When hexagonal Ir3PuB2 in P6/mmm (biaxially strained by +2.4% in the (0001) plane) is calculated with HSE12s, the calculated band gap is 0.00 eV.
We ran HSE06 on orthorhombic BiAsTe in Pnma and found that its calculated band gap is 0.53 eV.
We ran HSE06 on tetragonal CuZr2Ti in P4mm and found that its calculated band gap is 0.00 eV.
We ran PBEsol on orthorhombic InFe2Y2 in Cmmm (biaxially strained by -0.8% in the (010) plane) and found that its calculated band gap is 0.00 eV.
When monoclinic Zn3Pb3SeTe5 in P2/m is calculated with HSE06, the calculated band gap is 0.00 eV.
When cubic TiHfYKO6 in F-43m is calculated with HSE06, the calculated band gap is 3.79 eV.
We ran HSE06 on tetragonal AlAgMg2Te4 in I-42m (biaxially strained by -1% in the (100) plane) and found that its calculated band gap is 2.64 eV.
When rhombohedral Al4Pd2Mn in R-3m is calculated with HSE06, the calculated band gap is 0.00 eV.